According to DFT (LDA), C₁₇H₁₅NO₄ (space group P1, no. 1) (+2% biaxial strain in the (001) plane) has a calculated direct band gap of 2.187 eV. According to HSE06+D3, tetragonal CHN (space group I4mm, no. 107) has a calculated direct band gap of 8.810 eV. At the TPSSh level, NaAuCl₄ (space group C2/c, no. 15) shows a calculated direct band gap of 2.611 eV. At the hybrid DFT (HSE06) level, Mo₃Se₂S₂Te₂ (space group Cm, no. 8) shows a calculated direct band gap of 1.744 eV and a directionally averaged hole effective mass (harmonic mean) of 0.910 m0. According to MN12-SX, Al₆Si₅ (space group R-3c, no. 167) (+2% uniaxial strain along [0001]) has a calculated direct band gap of 1.213 eV and a directionally averaged hole effective mass (harmonic mean) of 0.387 m0. According to HISS, C₄H₁₀N₂O₄ (space group Pccn, no. 56) (+2% biaxial strain in the (010) plane, other dimensions held) has a calculated direct band gap of 7.920 eV. At the hybrid DFT (HSE06) level, Cu2SnTe3 (space group Imm2) (at 3 GPa) (remark: doubtful) shows a calculated direct band gap of 0.413 eV. According to TASK, RuIn3 (space group P42/mnm) (+3% biaxial strain in the (110) plane) has a calculated direct band gap of 0.594 eV.